DFT results

The (100) facet of Fe6RhSi [P4/mmm] was studied in r2SCAN, where its γ_surf equals 2.18 J m⁻².

The (100) facet of D0a MoNi3 (treated as non-magnetic) was studied in r2SCAN, where its γ_surf equals 2.50 J m⁻².

Within r2SCAN, the (101) facet of NbIrGe [Pnma] is found to have a γ_surf of 2.18 J m⁻².

The (21-31) facet of Bi6SeO12 [R-3] was studied in r2SCAN, where its γ_surf equals 0.39 J m⁻².

Within r2SCAN, the (101) facet of TiIrGe [Pnma] is found to have a γ_surf of 1.85 J m⁻².

Within r2SCAN+rVV10, the (100) facet of ordered In0.75Ga0.25P [P-43m] is found to have a γ_surf of 0.69 J m⁻².

The (011) surface of Au8GeS6 [Pna21] was studied in r2SCAN (remark: may be polar), where its γ_surf equals 0.34 J m⁻².

The (013) surface of La3Mg7In4 [Immm] was studied in r2SCAN+rVV10, where its γ_surf equals 1.02 J m⁻².

The (201) facet of SrTi2O5 [C2] was studied in r2SCAN, where its γ_surf equals 1.02 J m⁻².

Within r2SCAN, the (010) facet of KAsO3 [P-1] is found to have a γ_surf of 0.22 J m⁻².

The (310) facet of CaRhAs2 [Pnma] was studied in r2SCAN+rVV10, where its γ_surf equals 0.99 J m⁻².

Within r2SCAN, the (015) facet of Tc4FeAl5 [Pmmm] is found to have a γ_surf of 1.77 J m⁻².

Within r2SCAN, the (111) surface of CdGa5O8 [F-43m] is found to have a γ_surf of 0.31 J m⁻².

The (111) facet of LiCa2CuN2 [P42/mnm] was studied in r2SCAN (remark: may be polar), where its γ_surf equals 1.21 J m⁻².

Within r2SCAN, the (10-11) facet of TmAgTe2 [P-3m1] (remark: may be polar) is found to have a γ_surf of 0.46 J m⁻².

The (001) facet of Cs2Cd3Te4 [Ibam] was studied in r2SCAN+rVV10 (remark: may be polar), where its γ_surf equals 0.70 J m⁻².